1. Ga vacancy near the HfO2/GaAs(110) interface, interface 2, lower (110) surface of GaAs adjoining HfO2: site 1.1 Å within GaAs, bonded to 3 As + 1 O: hybrid DFT (HSE06) (remark: one site in one model; a metastable level; includes a wider rearrangement of the stack; not converged with the cell's size; this method missed its lab check) ε_vert(-2→-3) − E_VBM(GaAs) 0.66 eV, relaxation energy after the vertical transition from charge -2 to -3 0.33 eV, ε_vert(-3→-2) − E_VBM(GaAs) 0.09 eV, relaxation energy after the vertical transition from charge -3 to -2 0.24 eV, mass-weighted distortion ΔQ (-2/-3) 3.7 amu^½ Å